amorphous In-Ga-Zn oxide (In:Ga:Zn = 3:1:2), O atom (bonded to 2 In, 1 Ga and 1 Zn; 2.51 Å from the defect) at an O vacancy holding two H (charge 0; as two H on metals; the missing O was bonded to 2 In, 1 Ga and 1 Zn; nearest metals In at 2.0 Å, In at 2.2 Å, Ga at 2.3 Å, Zn at 2.8 Å and Ga at 3.3 Å) by r2SCAN (remark: such values missed their lab check; a learned potential made the glass; includes a lasting rearrangement of the glass) => nuclear quadrupole coupling constant C_Q of ¹⁷O -1.96 MHz, quadrupole asymmetry parameter η 0.52
amorphous 3:2:1 indium-gallium-zinc oxide, O atom (bonded to 3 Ga; 3.34 Å from the defect) at an O vacancy holding two H (charge +2; as one H on metal and a hydroxyl; the missing O was bonded to 2 In and 1 Ga; nearest metals In at 2.0 Å, In at 2.1 Å, Ga at 2.8 Å, Ga at 3.0 Å and Ga at 3.4 Å) by HSE06 on r²SCAN geometries (remark: such values missed their lab check; a learned potential made the glass) => nuclear quadrupole coupling constant C_Q of ¹⁷O 5.34 MHz
hexagonal La2O3 in P-3m1, N on O's site next to a vacancy of O, charge 0, spin 1/2, on the O site with 6 La at a mean 2.73 Å and the O site with 4 La at a mean 2.39 Å, about Cs symmetry by DD-PBE0 on HSE06 geometries => total spin population on the La atoms 0.74 electrons, total spin population on the N atoms 0.03 electrons, total spin population on the O atoms 0.23 electrons
H_O (one H on an O site) in amorphous In-Al-Zn oxide with In:Al:Zn = 3:1:2, q = +1, H–In = 1.87 Å, H–Zn = 1.89 Å, nearest O at 2.68 Å from H by r2SCAN (remark: a learned potential made the glass; this method's wavenumbers just missed their lab check) => maximum harmonic vibrational wavenumber of H 1363 cm⁻¹, Bader charge on H -0.45 e
cubic vanadium metal in #229, Cl interstitial (Cl_i), lowest-energy site, Cl coordinated by 6 V, Cl from HCl with H2 released by r²SCAN+rVV10 on rescaled r²SCAN geometries (remark: not checked against measurements; run without spin, though r2SCAN would give the crystal moments) => dissolution energy neglecting zero-point vibrations 1.54 eV, energy of solution corrected for zero-point vibrations using r2SCAN frequencies 1.57 eV
m-hafnium dioxide, Al-Al pair (AlHf–AlHf), lowest formation energy configuration for each q by DD-r²SCAN (remark: not checked against measurements) => relaxation volume ΔV_rel of the 0 charge state -8.5 Å3, slope of the defect formation energy versus biaxial strain in the (001) plane (tensile positive) for charge state 0 403 meV/%, dE_f/dε (uniaxial stress ∥ [100], tensile ε > 0, q = 0) 77 meV/%
short-circuited Mo(110)/Hf0.5Zr0.5O2(001)/Mo(110) capacitor with a polar Pca2_1 film, 8 cation planes thick, ordered alloy, bcc Mo strained to fit the film, abrupt single-domain model, polarization counted from cubic fluorite, with Pt in place of the metal of the electrode's first plane at its top interface, polarized away from the top interface, at the interface that the polarization points away from by r²SCAN+rVV10 (remark: not checked against measurements; an electrode reconstructed) => O(film)–Pt(electrode) contacts per unit interface area 7.6 per nm², d_min(O_film–Pt_electrode) 2.06 Å, average contact length d_avg from oxygen in the film to platinum in the electrode 2.11 Å, Zr(film)–Pt(electrode) contacts per unit interface area 7.6 per nm², d_min(Zr_film–Pt_electrode) 3.22 Å, average contact length d_avg from zirconium in the film to platinum in the electrode 3.48 Å
hydroxylated (101) face of α-cristobalite SiO2 with 4.9 OH nm⁻² present as single silanols, band of the antisymmetric C-H stretch of CH3 bonded to Si (6 modes per cell) at the reacting site before the step O-SiMe3* + SiH2Cl2 → O-SiH2Cl* + SiMe3Cl (earlier: SiMe3(NMe2) binds at O-H and loses NMe2 as HNMe2), cell area 1.6 nm² by rev-vdW-DF2 (remark: such values missed their lab check in r2SCAN+rVV10) => harmonic vibrational frequency (intensity-weighted average) 3010 cm⁻¹
hexagonal aluminium nitride in #186, wurtzite-type, compressed along [2-1-10] with transverse and shear stresses relaxed to zero by r2SCAN (remark: past the first instability in r2SCAN) => true stress in compression at 14% strain 72.8 GPa
a shorted capacitor of wurtzite Ga0.67Sc0.33N (0001) between CoAl(110) electrodes, 8 cation planes thick, ordered alloy with zigzag chains of the rarer cation, CsCl-type CoAl strained to fit the film, abrupt single-domain model by RPBE on r²SCAN+rVV10 geometries (remark: the same calculation in HSE06 missed its lab check; the electrode is strained by up to 6.6%) => electron injection barrier at the electrode from which the polarization points away 1.07 eV, Schottky barrier for electrons ΦBn (P toward the contact) 1.79 eV, hole injection barrier at the electrode from which the polarization points away 2.12 eV, Φp (P pointing toward the interface) 1.40 eV
zinc-blende GaP in F-43m, Cd on Ga's site next to O on P's site, in its lowest form at each charge by HSE06 (remark: not checked against measurements) => formation enthalpy change ΔHf of the defect (q = -2, EF = E_VBM) at -1.5% hydrostatic volumetric strain -41 meV, formation enthalpy change ΔHf of the defect (q = -2, EF = E_VBM) at +1.5% hydrostatic volumetric strain 30 meV, E_f(ε) − E_f(0) for charge state q = -2 with EF at the VBM, biaxial strain ε = -2% in the (001) plane, most favorable orientation -476 meV, E_f(ε) − E_f(0) for charge state q = -2 with EF at the VBM, biaxial strain ε = +2% in the (001) plane, most favorable orientation -351 meV, formation energy at -1% strain under [110] uniaxial stress relative to the unstrained crystal, charge state -2, energetically most favourable orientation, Fermi level at the valence band maximum -192 meV, formation energy at +1% strain under [110] uniaxial stress relative to the unstrained crystal, charge state -2, energetically most favourable orientation, Fermi level at the valence band maximum -124 meV
α-PbO2-type TiO2 with 4 P for Ti and 1 Ti vacancy in 12 formula units, most stable of the configurations tested, unstressed by r²SCAN+rVV10 (remark: this method missed its lab check; the rutile cell is partly reconstructed; the α-PbO2-type cell is probably only metastable; the α-PbO2-type cell is partly reconstructed; these methods wrongly put other TiO2 phases below rutile; the α-PbO2-type cell's phonons weren't tested) => total-energy difference (this phase minus rutile) 191.0 meV per formula unit